PET-MAD-S 1.6+D3(BJ) (machine-learned potential) predicts that Ga₄TeSe₂S (space group R3m, #160) (-2.25% uniaxial strain along [11-20]) has an energy relative to the unstrained cell of 3.460 meV/atom and a uniaxial stress, positive in tension of -2.044 GPa.

SevenNet-0 (machine-learned potential) predicts that AlB2-type TiB₂ (space group P6/mmm, #191) (+3.38% shear strain between [0001] and [1-100]) has an energy relative to the unstrained cell of 4.623 meV/atom and a shear stress of 5.105 GPa.

DFT-PBEsol predicts that MoWO6 (space group P4mm) (+2.25% biaxial strain in the (001) plane) has an energy relative to the unstrained cell of 18.57 meV/atom and a mean in-plane stress, positive in tension of 9.697 GPa.

SevenNet-0+D3(BJ) (machine-learned potential) predicts that WSeTe (space group P3̄m1, #164) (+1% biaxial strain in the (0001) plane) has an energy relative to the unstrained cell of 2.232 meV/atom and a mean in-plane stress, positive in tension of 1.581 GPa.

Tersoff (force field) gives GeSi5 (space group P3m1) (+0.75% biaxial strain in the (0001) plane) an energy relative to the unstrained cell of 1.486 meV/atom and a mean in-plane stress, positive in tension of 1.540 GPa.

PET-OMAD-S (machine-learned potential) gives SiO₂ (space group Cmcm, #63) (+1% biaxial strain in the (100) plane, other dimensions held) an energy relative to the unstrained cell of 3.099 meV/atom and a mean in-plane stress, positive in tension of 2.658 GPa.

DFT-r2SCAN gives a 2D slab of BiSbSe₃ (+1% biaxial strain in its plane) an energy relative to the unstrained cell of 1.566 meV/atom and a mean in-plane stress, positive in tension of 0.936 N/m.

DFT-PBE gives Sn2CSiO8 (space group C2) (+2% biaxial strain in the (100) plane) an energy relative to the unstrained cell of 1.133 meV/atom and a mean in-plane stress, positive in tension of 0.869 GPa.

AM05 gives In₃GaZn₂O₈ (space group R3̄m, #166) (+2.4% biaxial strain in the (0001) plane) an energy relative to the unstrained cell of 11.03 meV/atom and a mean in-plane stress, positive in tension of 6.090 GPa.

DFT (LDA) predicts that GeBi₂Sb₂Te₇ (space group P3̄m1, #164) (+1% biaxial strain in the (0001) plane) has an energy relative to the unstrained cell of 1.484 meV/atom and a mean in-plane stress, positive in tension of 0.758 GPa.

PET-OMat-S (machine-learned potential) predicts that HgCdSTe (space group P3m1, #156) (-1% biaxial strain in the (0001) plane) has an energy relative to the unstrained cell of 1.405 meV/atom and a mean in-plane stress, positive in tension of -0.719 GPa.

PET-MAD-S 1.6 (machine-learned potential) predicts that Sn₂CuAu (space group Imm2, #44) (+3% biaxial strain in the (100) plane) has an energy relative to the unstrained cell of 11.63 meV/atom and a mean in-plane stress, positive in tension of 2.803 GPa.

EAM (force field) gives NiCo₄Fe (space group P3m1, #156) (+1% biaxial strain in the (0001) plane) an energy relative to the unstrained cell of 2.254 meV/atom and a mean in-plane stress, positive in tension of 3.151 GPa.

PET-OMat-S (machine-learned potential) gives Al₈C₃Si₃ (space group Cm, #8) (+1% biaxial strain in the (001) plane) an energy relative to the unstrained cell of 1.823 meV/atom and a mean in-plane stress, positive in tension of 1.798 GPa.

EDIP (force field) gives 14H-SiC (+0.8% uniaxial strain along [1-100]) an energy relative to the unstrained cell of 0.786 meV/atom and a uniaxial stress, positive in tension of 3.028 GPa.

DFT-PBE predicts that GeSi3C3Sn (space group Pmm2) (-3% uniaxial strain along [100]) (remark: doubtful) has an energy relative to the unstrained cell of 10.26 meV/atom.

DFT-PBEsol predicts that rock-salt InN (+1.6% biaxial strain in the (001) plane) has an energy relative to the unstrained cell of 5.219 meV/atom and a mean in-plane stress, positive in tension of 4.242 GPa.

DFT-PBE gives Sn5Ge3Si2 (space group Cm) (+1% biaxial strain in the (001) plane, other dimensions held) an energy relative to the unstrained cell of 1.846 meV/atom and a mean in-plane stress, positive in tension of 1.116 GPa.

PET-OMAD-S (machine-learned potential) gives ZnHgS₂ (space group P2, #3) (+2.4% uniaxial strain along [001]) an energy relative to the unstrained cell of 2.339 meV/atom and a uniaxial stress, positive in tension of 1.607 GPa.

DFT (LDA) gives Se₅S (space group P1, #1) (+2% uniaxial strain along [001]) an energy relative to the unstrained cell of 1.806 meV/atom and a uniaxial stress, positive in tension of 1.335 GPa.

PET-OMat-S (machine-learned potential) predicts that Li₄GeO₄ (space group P1̄, #2) (+2% biaxial strain in the (001) plane, other dimensions held) has an energy relative to the unstrained cell of 4.026 meV/atom and a mean in-plane stress, positive in tension of 2.950 GPa.

DFT-PBE predicts that WHfLi₂O₆ (space group R3, #146) (-4.5% uniaxial strain along [0001]) has an energy relative to the unstrained cell of 14.30 meV/atom and a uniaxial stress, positive in tension of -8.947 GPa.

DFT-PBE gives Ni3Au3Sn2 (space group Pm) (+1% biaxial strain in the (001) plane) an energy relative to the unstrained cell of 0.658 meV/atom and a mean in-plane stress, positive in tension of 0.840 GPa.

PET-OMat-S (machine-learned potential) gives PdTiSi₂ (space group Pmn2₁, #31) (-4.5% biaxial strain in the (001) plane) an energy relative to the unstrained cell of 49.66 meV/atom and a mean in-plane stress, positive in tension of -12.48 GPa.

DFT-PBEsol gives GeSiN₂O (space group Cc, #9) (+2% uniaxial strain along [010], other dimensions held) an energy relative to the unstrained cell of 2.637 meV/atom and a uniaxial stress, positive in tension of 3.693 GPa.

PET-OMAD-S (machine-learned potential) predicts that Ga₅CoY (space group P4/mmm, #123) (+1.5% biaxial strain in the (001) plane) has an energy relative to the unstrained cell of 4.530 meV/atom and a mean in-plane stress, positive in tension of 2.567 GPa.

DFT-PBEsol gives xenotime-type ScPO₄ (-0.75% uniaxial strain along [110]) an energy relative to the unstrained cell of 0.219 meV/atom and a uniaxial stress, positive in tension of -0.847 GPa.

MACE-MPA-0 (machine-learned potential) predicts that Nb₃Mn₃YGe₆ (space group P6mm, #183) (+0.8% biaxial strain in the (0001) plane) has an energy relative to the unstrained cell of 1.679 meV/atom and a mean in-plane stress, positive in tension of 1.913 GPa.

PET-MAD-S 1.6 (machine-learned potential) predicts that Nb₂CN (space group C2/m, #12) (+4.5% uniaxial strain along [100]) has an energy relative to the unstrained cell of 24.18 meV/atom and a uniaxial stress, positive in tension of 14.68 GPa.

PET-OMAD-S (machine-learned potential) predicts that SnGe (space group Imm2, #44) (+1.2% uniaxial strain along [010]) has an energy relative to the unstrained cell of 0.842 meV/atom and a uniaxial stress, positive in tension of 0.770 GPa.

MACE-MPA-0 (machine-learned potential) predicts that Hf₅C₂N₃ (space group C2/m, #12) (-1.5% biaxial strain in the (001) plane) has an energy relative to the unstrained cell of 10.24 meV/atom and a mean in-plane stress, positive in tension of -9.456 GPa.

Tersoff (force field) predicts that wurtzite GaN (+1.5% uniaxial strain along [11-20], other dimensions held) has an energy relative to the unstrained cell of 2.712 meV/atom and a uniaxial stress, positive in tension of 5.082 GPa.